Computed values

With r²SCAN, we obtain for missing O atom with H added, near the boundary of amorphous Al2O3 on amorphous SiO2 (2.1 Å into the amorphous Al2O3 from interface 1) (remark: one site in one model; an unsure charge correction; a lower structure may be missing; the passivant doesn't stay bonded at the defect; its depth differs with its charge; not checked against measurements) a binding energy (positive if bound) relative to interstitial H 2.1 Å into the amorphous Al2O3 (Fermi level at the VBM of amorphous Al2O3) of -0.60 eV.